Crystal & Symmetry & Case & Functional & Remark & Magnetization M [μB/atom] \\
\hline
neptunium(IV) chloride & I4$_1$/amd & (110) facet, thickness t = 11.6 Å & PBEsol & - & 0.6 \\
Mn4AlZn3 & I4/mmm & - & SOGGA & - & 1.4 \\
FeIr$_2$ & C2/m & - & r²SCAN+rVV10 & not the ground state & 1.1 \\
TaCrB$_4$ & P6/mmm & (11$\bar{2}$0) facet, thickness t = 4.6 Å & PBEsol & - & 0.0 \\
VFeNiZn3 & I4/mmm & - & r2SCAN & doubtful & 0.5 \\
Hf3RhCo2 & P4/mmm & (110) surface, 8.9 Å film & N12 & - & 0.1 \\
sodium trifluorocuprate & Pnma & - & HSE12s & - & 0.2 \\
Fe$_4$Pt$_3$Ni & P4/mmm & (110) facet, thickness t = 3.8 Å & PBEsol+SOC & - & 1.7 \\
Ti5MnPt6 & Immm & - & PBEsol & - & 0.1 \\
IrCoAl$_2$ & P4/mmm & (110) facet, thickness t = 6.2 Å & PBEsol & - & 0.0 \\
BaMo$_2$O$_6$ & P$\bar{3}$1m & - & HSE06 & - & 0.2 \\
TiCoGe & P6$_3$mc & (10$\bar{1}$0) facet, thickness t = 3.4 Å & PBEsol & - & 0.4 \\
Li$_2$NiO$_3$ & C2/m & (010) facet, thickness t = 4.2 Å & r2SCAN & - & 0.7 \\
Fe$_6$CoPt$_2$Ni & P4mm & (110) facet, thickness t = 7.7 Å & HSEsol & - & 2.2 \\
NdAl2Ge2 & P-3m1 & (11-20) surface, 4.2 Å film & PBEsol & - & 0.7 \\
DyHg & Pm$\bar{3}$m & - & PBEsol & - & 2.3 \\
SrRuTeO$_6$ & P312 & - & r²SCAN+rVV10 & - & 0.2 \\
SrNiF$_4$ & - & slab model of the (010) surface, ~7 Å thick, indexed on the ordered crystal's axes, outermost F replaced by Br & vdW-DF-cx & - & 0.3 \\
URh2Ge2 & P4/nmm & - & HSE03 & not the ground state & 0.5 \\
Pt$_8$Ni & I4/mmm & (100) facet, thickness t = 16.5 Å & PBEsol & - & 0.2 \\
Pt$_4$PdNi$_5$ & P4/mmm & - & vdW-DF2 & - & 0.5 \\
InNiO$_3$ & R3c & (11$\bar{2}$0) facet, thickness t = 7.8 Å & PBEsol+U & - & 0.2 \\
CrMn2Ni & Fm-3m & (110) surface, 8.0 Å film & rMS-RPBEl & doubtful & 1.2 \\
Co$_8$Al & I4/mmm & - & PBEsol & - & 1.3 \\